Crystal & System & Functional & Remark & Result \\
\hline
adsorbed Ru4 cluster on the basal plane of monolayer 1T-SnS₂ & putative global minimum, unreacted with the surface & DFT-PBEsol & the same calculation in r2SCAN+rVV10 missed its lab check; a much lower form may have been missed; rests on an intact structure that is metastable against reacting with the surface; the flat form isn't level & energy to detach one atom as an isolated adatom 2.37 eV; energy to split into adsorbed clusters of 2 and 2 atoms 5.32 eV \\
Zn_5 cluster on the bare TiN(111) surface with Ti as the outermost layer & putative global minimum, unreacted with the surface & RPBE & the same calculation in r2SCAN+rVV10 missed its lab check; a larger cell may hold a lower, longer shape; the program warned about an electronic state; the slab's magnetism may be an artefact & energy to detach one atom as an isolated adatom 0.23 eV \\
Pt_6 on clean MgO(100) & putative global minimum, unreacted with the surface & r2SCAN+rVV10 & this method missed its lab check; the program warned about an electronic state & energy to detach one atom as an isolated adatom 1.90 eV \\
a 6-atom Ni cluster on monolayer WSe2 & lowest form found, unreacted with the surface & rev-vdW-DF2 & the same calculation in r2SCAN+rVV10 missed its lab check; rests on an intact structure that is metastable against reacting with the surface & energy to detach one atom as an isolated adatom 0.74 eV; energy to split into adsorbed clusters of 4 and 2 atoms 1.20 eV; energy to split into adsorbed clusters of 3 and 3 atoms 1.13 eV \\
W_6/ML-WS₂ (ML = monolayer) & putative global minimum, unreacted with the surface & DFT-PBEsol & the same calculation in r2SCAN+rVV10 missed its lab check; rests on an intact structure that is metastable against reacting with the surface & energy to detach one atom as an isolated adatom 6.13 eV; energy to split into adsorbed clusters of 3 and 3 atoms 7.84 eV \\
cluster of 5 Cu atoms on adsorbate-free Si(100) in the p(2×2) buckled-dimer reconstruction & putative global minimum, unreacted with the surface & DFT-PBEsol & the same calculation in r2SCAN+rVV10 missed its lab check; an atom lies within the surface; rests on an intact structure that is metastable against reacting with the surface & energy to detach one atom as an isolated adatom 0.42 eV \\
cluster of 5 Bi atoms on Ru(0001) & putative global minimum, unreacted with the surface & DFT-PBEsol & the same calculation in r2SCAN+rVV10 missed its lab check; a larger cell may hold a lower, longer shape & energy to detach one atom as an isolated adatom -0.05 eV \\
cluster of 6 Cu atoms on adsorbate-free Ge(100) in the p(2×2) buckled-dimer reconstruction & putative global minimum, unreacted with the surface & rev-vdW-DF2 & the same calculation in r2SCAN+rVV10 missed its lab check; an atom lies within the surface; may include a change of the surface itself; includes the cost of raising sunken adatoms to the surface & energy to detach one atom as an isolated adatom 0.54 eV \\